Calculated properties

Within v2-sregTM, a slab cut parallel to the (110) plane of CrMo (about 10 Å thick, with Fe for the outermost Cr) (remark: doubtful) is found to have a work function of 4.49 eV.
Within r²SCAN, AlCo₃Zr₂(101̄0) (P6₃/mmc, hexagonal) (8.7 Å film) is found to have a work function of 3.80 eV.
Within optB88-vdW, Ga₂Mg₅Ba(010) (Immm, orthorhombic) (12.2 Å film) is found to have a work function of 3.41 eV.
Within WC, a slab cut parallel to the (101̄0) plane of In₂MgAs₂ (about 10 Å thick (on the ordered crystal's own axes), with Ga for the outermost In) is found to have a work function of 5.07 eV.
Within HSE06, Mo₂Ta₅(0001) (R3̄m, rhombohedral) (13.0 Å film) is found to have a work function of 3.59 eV.
Within r²SCAN, the (10-10) surface of Sc3NiAl3Si2 (P-62m) (22.7 Å film) is found to have a work function of 3.41 eV.
Ga₂CuLaMg(100) (I4̄m2, tetragonal) (6.4 Å film) was studied in r²SCAN+SOC, where its work function equals 3.52 eV.
Sc₃SeS₂(001) (Immm, orthorhombic) (22.2 Å film) was studied in LDA, where its work function equals 3.27 eV.
NiWSi(001) (Pnma, orthorhombic) (6.9 Å film) was studied in HISS, where its work function equals 4.50 eV.
Within BEEF-vdW, the (100) surface of SnPtO4 (Cmmm) (13.1 Å film) is found to have a work function of 7.32 eV.
TaCrC₂(110) (P4/mmm, tetragonal) (4.3 Å film) was studied in r²SCAN+SOC (remark: doubtful), where its work function equals 3.69 eV.
Within HSE06, MoTa₅(100) (C2/m, monoclinic) (14.7 Å film) is found to have a work function of 3.76 eV.
Within PBEsol, Ta₂La₂O₅Se₂(101) (I4/mmm, tetragonal) (12.0 Å film) is found to have a work function of 2.46 eV.
WNb₂CN₂(112̄0) (P6̄m2, hexagonal) (5.9 Å film) was studied in HSE06, where its work function equals 4.29 eV.
Te substituting for Br (Te_Br) in a sheet of CuC₂NH₂Br (25% Te) was studied in HSE06 (remark: doubtful: a missing or small moment may come from starting with too little spin, or none), where its work function equals 4.69 eV.
A free-standing 2D crystal of Ta₂Te₃ was studied in HSE06, where its work function equals 4.84 eV.
SnSi₃CGe₃(112̄0) (R3m, rhombohedral) (5.7 Å film) was studied in r²SCAN, where its work function equals 5.07 eV.
Cu₃Pt₄(100) (I4/mmm, tetragonal) (5.4 Å film) was studied in HISS, where its work function equals 5.38 eV.
Within LDA, BiSnNi(112̄0) (R3̄m, rhombohedral) (4.2 Å film) (remark: doubtful) is found to have a work function of 4.37 eV.
The (100) surface of SrMg2Sn2 (P4/nmm) (4.7 Å film) was studied in r²SCAN, where its work function equals 3.35 eV.
Within PBEsol, the (001) surface of MgY2 (Cmcm) (5.4 Å film) is found to have a work function of 3.29 eV.
Within r²SCAN, the (11-20) surface of MoN2 (P-6m2) (14.4 Å film) is found to have a work function of 3.19 eV.
The (100) surface of HfTaSi (P4/nmm) (5.7 Å film) was studied in HISS, where its work function equals 4.28 eV.
ordered Zr₀.₅Ti₀.₅C(112̄0) (R3̄m, rhombohedral) (4.8 Å film) was studied in LDA, where its work function equals 3.98 eV.
Within r²SCAN+SOC, the (100) surface of PrMnSi (P4/nmm) (3.9 Å film) is found to have a work function of 2.86 eV.
GaMoTa₂(110) (P4/mmm, tetragonal) (4.7 Å film) was studied in r²SCAN, where its work function equals 4.90 eV.
Au₂IrMg₃(110) (P4/mmm, tetragonal) (8.8 Å film) was studied in optB86b-vdW, where its work function equals 4.35 eV.
La₄Ba₂As₃N₂(101) (I4/mmm, tetragonal) (14.3 Å film) was studied in r²SCAN, where its work function equals 1.65 eV.
A slab cut parallel to the (112̄0) plane of NiPd (about 8 Å thick) was studied in HSE06, where its work function equals 4.36 eV.
Within r²SCAN, MnCa₅P₄(010) (Cm, monoclinic) (6.1 Å film) (remark: not the ground state) is found to have a work function of 3.33 eV.
Within r²SCAN, Nb₄HfN₅(100) (I4/m, tetragonal) (7.0 Å film) is found to have a work function of 3.11 eV.
Within HSE06, half-Heusler PdMgSb(110) (19.9 Å film) is found to have a work function of 4.47 eV.